Computed values

| Crystal | Space group | Case | Theory | Result | observed |
|---|---|---|---|---|---|
| monoclinic CsNaLiAlO3 | Cc | - | PBE0 | volume 15 Å³/atom | - |
| Cs3K3Ba4Ta2O12 | F222 | - | r2SCAN+rVV10 | bulk modulus 70 GPa | - |
| rhombohedral bismuth rhodium telluride BiRh4Te7 | R3 | - | DFT (r2SCAN) | volume 23 Å³/atom | - |
| orthorhombic SmAlO3 (samarium aluminate) | Pnma | - | DFT (r2SCAN) | density 7.17 g/cm³; energy above competing phases -39 meV/atom | density = 7.18 g/cm³ (perovskite) |
| tetragonal NbAg intermetallic | P4/nmm | (001) surface plane | DFT (r2SCAN) | surface energy 1.3 J/m2 | - |
| YBi3S6 | R-3m | - | r2SCAN+rVV10 | density 5.80 g/cm³; energy above competing phases 53 meV/atom; cohesive energy 3.94 eV/atom | - |
| rhombohedral RbScTeSe | R3m | - | r2SCAN+rVV10 | volume 30 Å³/atom | - |
| orthorhombic NaSr4SnSe2S2 | Pmmn | neutral vacancy on the Se sublattice, Se-rich | DFT (r2SCAN) | formation energy 4.9 eV | - |
| cubic Cs3AsO3 | P213 | - | r2SCAN+rVV10 | formation energy -1.7 eV/atom | - |
| LuAlO3 | Pnma | - | SCAN | density 8.42 g/cm³ | density = 8.3 g/cm³ (perovskite, single crystal, Ce-activated) |
| hexagonal WSi2N4 | P63/mmc | - | r2SCAN+rVV10 | bulk modulus 141 GPa | - |
| trigonal KBa3Sr4Ir4Ta4O24 | P-3m1 | - | DFT (r2SCAN) | density 8.36 g/cm³; energy above competing phases 41 meV/atom; cohesive energy 6.15 eV/atom; states at Fermi level 0.16 per eV per atom | - |